Computed values

H₃PO₄ attack on a Sn(OH)₂F-OSn(OH)₃ cluster representing SnO₂ with Sn–O bond rupture in aqueous medium, 3 extra explicit H2O, [etchant] = 1 M, incoming ligand coordinates to the metal first by ωB97M-V/SMD//B3LYP-D4 (remark: this method missed its lab check; no saddle was found, so a constrained structure stands in for it; includes the metal's uptake of water; the metal may hold too few waters; forms with a further bridge, which can be much lower, were left out) → ΔE(TS2, Sn–O cleavage + H transfer) vs. separated reactants -163.4 kJ mol⁻¹
the aqueous cleavage of the Al-P bond of AlCl2(H2O)-PH2 (a cluster model of AlP) by H3PO4, 3 further explicit waters, etchant at 1 mol/L, a path on which the metal first binds the new group by ωB97M-V/SMD//B3LYP-D4 (remark: this method missed its lab check; the vibrations don't confirm a saddle; includes the metal's uptake of water; the metal may hold too few waters) → TS2 electronic energy referenced to the free reactants (Al-O bond-forming step) -104.9 kJ mol⁻¹
oxidative attack of H₂O₂ on the Cd–Se bond of the Cd(OH)(H₂O)₂–SeH cluster model of CdSe in water, stepwise oxidation mechanism, 3 additional explicit waters, etchant concentration 1 mol/L by ωB97M-V/SMD//B3LYP-D4 (remark: this method missed its lab check; probably too high, as this functional overestimates saddles with a long O-O bond; includes the metal's uptake of water; the metal may hold too few waters) → ΔE_TS2 vs. isolated reactants, Se-O formation + Cd-Se scission + O-O scission + H transfer 42.1 kJ mol⁻¹
Nb–O bond cleavage in NbO(OH)₂-ONbO(OH)₂ (a cluster model of Nb₂O₅) by F⁻ in aqueous solution, 3 extra explicit H2O, [etchant] = 1 M, incoming ligand coordinates to the metal first by ωB97M-V/SMD//B3LYP-D4 (remark: this method missed its lab check; no saddle was found, so a constrained structure stands in for it; includes the metal's uptake of water; the metal may hold too few waters; forms with a further bridge, which can be much lower, were left out) → electronic energy of the niobium–oxygen bond cleavage transition state (TS2) referenced to the infinitely separated reactants -103.7 kJ mol⁻¹
aqueous cleavage of the Si-P bond of SiH2(OH)-PH2 (a cluster model of phosphorus-doped silicon) by acid hydrolysis with H3O⁺, 3 additional explicit water molecules, 1 M etchant, direct pathway without adduct formation by ωB97M-V/SMD//B3LYP-D4 (remark: this method missed its lab check; no saddle was found, so a constrained structure stands in for it; probably too high, as the hydronium must stay beside the bond) → electronic energy of the second transition state relative to the separated reactants (Si-O forms, Si-P breaks and H transfer) 9.3 kJ/mol
Ti–O bond cleavage in Ti(OH)₃-OTi(OH)₃ (a cluster model of TiO₂) by HF together with H₃O⁺ in aqueous solution, 3 additional explicit water molecules, 1 M preassociated etchant, incoming ligand binds to the metal first by ωB97M-V/SMD//B3LYP-D4 (remark: this method missed its lab check; no saddle was found, so a constrained structure stands in for it; includes the metal's uptake of water; the metal may hold too few waters; forms with a further bridge, which can be much lower, were left out) → electronic energy of the titanium–oxygen bond cleavage transition state (TS2) referenced to the infinitely separated reactants -125.7 kJ mol⁻¹
aqueous cleavage of the Si-As bond of SiH2(OH)-AsH2 (a cluster model of arsenic-doped silicon) by acid hydrolysis with H3O⁺, associative pathway, 3 additional explicit waters, etchant concentration 1 mol/L by ωB97M-V/SMD//B3LYP-D4 (remark: this method missed its lab check; no saddle was found, so a constrained structure stands in for it; probably too high, as the hydronium must stay beside the bond) → TS2 electronic energy referenced to the free reactants (Si-O bond-forming step) 17.9 kJ mol⁻¹